DFT results

[PBE0] baddeleyite (ZrO2), Cl on the O site neighboring Sc on the Zr site (Cl_O–Sc_Zr): transition level ε(2+/0) measured from the VBM = 1.26 eV, transition level ε(0/-) measured from the VBM = 5.40 eV
[DD-RSH-CAM] BaCl2·H2O in Pnma, Cl vacancy (V_Cl), Wyckoff position 4c at (0.4, 0.25, 0.38): transition level ε(+/0) measured from the VBM = 6.62 eV, transition level ε(+/0) measured down from the CBM = 2.01 eV, transition level ε(0/-) measured from the VBM = 7.43 eV, transition level ε(0/-) measured down from the CBM = 1.19 eV